First-principles data

Compound, Space group, Case, Functional, Remark, Result
reaction BCl2(OH)(g) → BCl(OH)(g) + Cl(g), -, -, CCSD(T)//ωB97X-D3(BJ), not checked against measurements, energy required to break the bond at T = 0 K 5.11 eV
amorphous HfO2 film surface with an areal OH density of 6.7/nm², -, "tetrakis(tert-butoxo)hafnium adsorbed on a full inhibitor layer of trimethoxy(propyl)silane (bound by Si(nPr)(OMe)3 + H* → SiC5H13O2* + CH4O; 2.5 per nm²), less one molecule per cell,, 1.19 nm² periodic slab model", optB88-vdW//r2SCAN+rVV10, not checked against measurements; crowded by its periodic images; one patch of a glass that a learned potential made, molecular adsorption energy (negative if bound) -1.58 eV
Si, Fd-3m, "Sc on Si's site at the extrinsic stacking fault on (111), charge -1", HSE06 on r2SCAN geometries (VASP), not checked against measurements; a lower structure may be missing, "E_seg at the site nearest the fault plane, negative for binding -0.052 eV"
aqueous [VO2F3]²⁻ ion, -, "trigonal-bipyramidal geometry, singlet state", ωB97M-V/SMD//B3LYP-D4 with no outer waters, -, Wiberg index for the vanadium–fluorine bond 0.47; Wiberg bond order between V and the oxo ligand 1.71
CH3O(ads) → CH3(ads) + O(ads) on IrAl(110) with mixed Al/Ir termination, -, -, harmonic transition-state theory on r2SCAN+rVV10//rev-vdW-DF2, the same calculation in rev-vdW-DF2 missed its lab check on barriers, "base-10 logarithm of the forward reaction rate constant in s⁻¹ at 200 °C -3.4; base-10 logarithm of the forward reaction rate constant in s⁻¹ at 300 °C -0.5; base-10 logarithm of the forward reaction rate constant in s⁻¹ at 400 °C 1.6; log10 of the reverse rate constant in s⁻¹ at 300 °C, per site at unit coverages -4.3"
anatase TiO2, -, titanium-site silver, HSE06, -, "nearest-neighbor Ag-O distance (charge state +3) 1.91 angstrom; Δr(Ag) from the lattice site, q = +3 0.19 angstrom; nearest-neighbor Ag-O distance (charge state +2) 1.94 angstrom; Δr(Ag) from the lattice site, q = +2 0.19 angstrom; nearest-neighbor Ag-O distance (charge state -1) 2.07 angstrom; Δr(Ag) from the lattice site, q = -1 0.00 angstrom"
pristine Ru(0001), -, "reaction HfCp(OMe)3 → C8H13HfO3* + H* (by C-H scission; HfCp(OMe)3 = (cyclopentadienyl)trimethoxohafnium) at a full inhibitor layer of aniline (bound by aniline → C6H6N* + ½ H2; 1.9 per nm²), less one molecule per cell,, 1.57 nm² periodic slab model", r2SCAN+rVV10, -, r‡(C–H) for the reacting atoms 1.32 angstrom; r‡(H–Ru) for the reacting atoms 1.69 angstrom; r‡(C–Ru) for the reacting atoms 2.14 angstrom
GaN, -, "iridium interstitial defect, total magnetization (μB): 1 for q = +2, 0 for q = +1", r2SCAN + one-dimensional multiphonon theory with HSE06 coupling, "one charge is never the lowest (negative U); other routes probably dominate; such values missed their lab check badly, and real capture can be far faster", "electron trapping cross-section at room temperature, direct multiphonon mechanism, trap charge +2 before capture 4.2e-21 cm²"
"loss of one Br atom from adsorbed SiBrCl to the surface, forming SiCl* and Br*, on Si-terminated TiSi2 (C54) (111)", -, -, harmonic transition-state theory on RPBE//rev-vdW-DF2, the saddle has no imaginary mode on a rigid slab; the saddle is mainly another motion than the bond's breaking, "base-10 logarithm of the forward reaction rate constant in s⁻¹ at 200 °C 6.1; base-10 logarithm of the forward reaction rate constant in s⁻¹ at 300 °C 7.3; base-10 logarithm of the forward reaction rate constant in s⁻¹ at 400 °C 8.1; log10 of the reverse rate constant in s⁻¹ at 300 °C, per site at unit coverages 8.1"
C2H2 adsorbed on a β-Si3N4(0001) surface terminated with 6.0 NH2 nm⁻² and 6.0 NH nm⁻², -, "coverage 0.67 × 10¹⁴ cm⁻², molecular state", HSE06-D3//r2SCAN+rVV10, not checked against measurements, "electronic adsorption energy ΔE_ads, exothermic negative -0.29 eV"
BiI3-type VBr3, -, -, r2SCAN+rVV10//rev-vdW-DF2, open d shells are described poorly without a U; only collinear orders in a small cell were searched, M_tot per f.u. 2 μ_B; site magnetic moment (max.) 1.92 μ_B
gas-phase dissociative ionization e⁻ + Al(OEt)2 → Al(OEt)⁺ + OEt + 2 e⁻, -, -, B2GP-PLYP-D3(BJ)//ωB97X-D3(BJ), not checked against measurements; a structure keeps a stray imaginary mode, thermodynamic threshold energy at 0 K 11.27 eV
reaction Ru(acac)2(CO)2(g) + Al(CH3)3(g) → RuAl(s) + 1/2 CH3CHCHC(CH3)O(g) + 3 CH3CCH(g) + 3/2 HCHO(g) + 2 CO(g) + 2 H2O(g), -, acac: acetylacetonate, ωB97M(2) with measured sublimation enthalpies and rev-vdW-DF2's formation energy of the solid, the same calculation in ωB97M-V missed its lab check, reaction enthalpy at 298 K 7.29 eV
Pd3NaH2, Cmmm, "DFT-r2SCAN optimised structure, c0 < a0 < b0", PBEsol + Boltzmann transport with a constant mean free path, the same calculation in r2SCAN missed its lab check; the mean Hall coefficient's sign depends on the scattering that is assumed; so anisotropic that a polycrystal's value can lie far from the mean, "ordinary Hall effect (OHE) coefficient in a weak a-axis magnetic field at 295 K (negative for electrons) 0.195 ×10⁻¹⁰ m³/C; ordinary Hall effect (OHE) coefficient in a weak b-axis magnetic field at 295 K (negative for electrons) 0.722 ×10⁻¹⁰ m³/C; low-field ordinary RH (295 K, H ∥ c) 0.675 ×10⁻¹⁰ m³/C; ordinary Hall effect (OHE) coefficient averaged over orientations at 295 K (weak field, negative for electrons) 0.531 ×10⁻¹⁰ m³/C"
(110) surface of molybdenum with a 2×1 superstructure of oxygen in threefold hollows at half-monolayer coverage, -, "C atom (bonded to 3 H and S) of intact adsorbed MeSO3H, adsorbed at an areal density of 0.89/nm²", PBEsol ΔSCF on r2SCAN+rVV10 geometries, "not checked against measurements; at best metastable, as a reacted form is lower", "core-level C 1s binding-energy shift (relative to C bonded to 3 H and S in gaseous MeSO3H, after adding the adsorbate-free surface's work function) -1.24 eV"
amorphous InGaZnO4 of low density (5.53 g/cm³), -, "Zn atom (bonded to 4 O; to 5 O without the defect; 2.66 Å from the defect) at an O vacancy holding one H (charge -1; as H on metal; the missing O was bonded to 1 In, 1 Ga and 2 Zn; nearest metals Ga at 1.9 Å, Zn at 2.0 Å, In at 2.2 Å, Zn at 2.7 Å and Ga at 3.5 Å)", HSE06 on r2SCAN geometries, "such values missed their lab check; a learned potential made the glass; it may ionize in a larger cell; metals trap two of the electrons, and in HSE06 such forms are almost never as stable as charge +1", C_Q(⁶⁷Zn) -16.1 MHz
AlN(0001) with 75% of the surface Al atoms bearing NH2 and 25% bearing NH3, -, "butylphosphonic acid adsorbed, 1.00 nm² periodic slab model", transition-state theory on ωB97M-V//r2SCAN+rVV10, not checked against measurements; the polar slab has an unscreened field, "Arrhenius activation energy Ea,des for desorption of the intact molecule, T = 250 °C 0.95 eV; log10(k_des/s⁻¹) for molecular desorption at 150 °C 8.7; log10(k_des/s⁻¹) for molecular desorption at 250 °C 10.9; log10(k_des/s⁻¹) for molecular desorption at 350 °C 12.4"
non-crystalline SiO2 carrying 4.1 Si-CH3 terminations per nm² of surface, -, "F atom (bonded to Si of the surface) of reacted XeF2 (split into Xe (with no bond to the surface), CH3F (with CH3 from the slab, with no bond to the surface) and F (on Si)), adsorbed at an areal density of 0.69/nm²", r2SCAN on r2SCAN+rVV10 geometries, "one small patch, and a learned potential made the glass; other products may be lower", "Bader atomic charge q(F) in the electronic ground state -0.85 e; final-state Bader charge of F, including the core-hole charge -0.02 e; ΔN_Bader of the adsorbate (core-hole state minus ground state, overestimates charge transfer) 0.17"
gas-phase reaction Ir(thd)(C2H4)2 + H2 → IrH(C2H4)2 + Hthd, -, "thd: 2,2,6,6-tetramethyl-3,5-heptanedionato", transition-state theory on PBE0-D3(BJ), not checked against measurements; the saddle lies below the separated products; oxidative addition wasn't searched, decadic logarithm of the rate per molecule (s⁻¹) at T = 200 °C with 100 Pa of the co-reactant -7.4; decadic logarithm of the rate per molecule (s⁻¹) at T = 300 °C with 100 Pa of the co-reactant -5.3; decadic logarithm of the rate per molecule (s⁻¹) at T = 400 °C with 100 Pa of the co-reactant -3.9
Ti2CN, I4_1/amd, "molybdenum interstitial migration, alloy with ordered site occupancies", optB86b-vdW on r2SCAN geometries, not checked against measurements, "migration barrier within the (001) plane 1.11 eV; migration barrier in all three dimensions 1.17 eV; formation energy of the highest transition state for Mo migration, referenced to bulk Mo 10.73 eV"
the gas-phase dissociative ionization e⁻ + AcOH → HOCO⁺ + CH3 + 2 e⁻, -, parent molecule: acetic acid, r2SCAN-D4//ωB97X-D3(BJ), -, thermodynamic threshold energy at 0 K 11.89 eV
gaseous MoF2, -, name: molybdenum difluoride, ωB97X-D3(BJ), -, stockholder (Hirshfeld) charge on Mo 0.61 e; Hirshfeld partial charge on each fluorine atom -0.30 e; unpaired spin population on molybdenum from Hirshfeld analysis 3.80; Hirshfeld Nα − Nβ for each F atom 0.10
SrAg2Si2, I4/mmm, "(100) top surface, current in that plane and perpendicular to [010], single crystal with fully diffuse surfaces", r2SCAN + a Boltzmann size-effect model, not checked against measurements; its bulk resistivity comes from a calculation that missed its lab check, "film resistivity ρ at t = 5 nm, T = 295 K 17.5 micro-ohm cm; film resistivity ρ at t = 10 nm, T = 295 K 12.8 micro-ohm cm; film resistivity ρ at t = 20 nm, T = 295 K 10.2 micro-ohm cm"
pristine Cu(111), -, "reaction HfCp(NMe2)3 → Hf(C5H5)(NMe2)2* + NMe2* (HfCp(NMe2)3 = (cyclopentadienyl)tris(dimethylamido)hafnium) at a full inhibitor layer of diethyl sulfide (bound by Et2S → C4H9S* + ½ H2; 2.7 per nm²), 1.48 nm² slab cell, gas phase at 10 Pa", transition-state theory on rev-vdW-DF2//r2SCAN+rVV10, "not checked against measurements; the inhibitors move aside, over an unknown barrier; with estimated vibrations", base-10 logarithm of the unimolecular rate constant from the adsorbed state in s⁻¹ at 250 °C -15.2